formula, symmetry, case, method, remark, result, experiment
monoclinic NaAl₂S₃I, "Cm, monoclinic", in the AgAl₂S₃I lattice, PBEsol, doubtful, hole conductivity effective mass (directional harmonic mean) 0.762 m_e, -
LiAg3C4N4S4, P1, -, r2SCAN, -, hole conductivity effective mass (directional harmonic mean) 1.538 m_e, -
triclinic C₁₅H₂₆O₃S, "P1, triclinic", at p = 0.5 GPa, r2SCAN+D3(BJ), doubtful: the cell isn't fully relaxed, hole conductivity effective mass (directional harmonic mean) 4.434 m_e, -
TeO2, C2/c, -, PBEsol, -, hole conductivity effective mass (directional harmonic mean) 1.015 m_e, -
Pb2ZrTiO6, Pmm2, +0.75% biaxial strain in the (001) plane, PBEsol, doubtful, hole conductivity effective mass (directional harmonic mean) 0.528 m_e, -
ScGe2SbTe5, P3m1, at 2 GPa, rev-vdW-DF2, doubtful: the gap is so narrow that the bands may be inverted, hole conductivity effective mass (directional harmonic mean) 0.073 m_e, -
tetragonal Na₅CuO₂Te, "P4/mmm, tetragonal", strained +2.4% in shear between [100] and [001], r2SCAN, doubtful: the cell may not be fully relaxed, hole conductivity effective mass (directional harmonic mean) 1.278 m_e, -
orthorhombic Ga₄AlP₂As₃, "Imm2, orthorhombic", -, AK13, -, hole conductivity effective mass (directional harmonic mean) 0.281 m_e, -
rhombohedral HfNb₃O₆, "R-3, rhombohedral", -, PBEsol, -, hole conductivity effective mass (directional harmonic mean) 2.692 m_e, -
SrTiO3, I4/m, "+2% biaxial strain in the (001) plane, other dimensions held", PBEsol, -, hole conductivity effective mass (directional harmonic mean) 2.222 m_e; strain energy 3.884 meV per atom; ⟨σ∥⟩ (tension positive) 2.216 GPa, -
SiC, P3m1, -, revTPSS, -, hole conductivity effective mass (directional harmonic mean) 0.562 m_e, "SiC (α, hexagonal, P63mc): hole mass = 1 m_e"
orthorhombic bismuth niobate (BiNbO₄), "Cmc2₁, orthorhombic", "ε_[010] = +1%, uniaxial", LAK, -, hole conductivity effective mass (directional harmonic mean) 1.517 m_e, -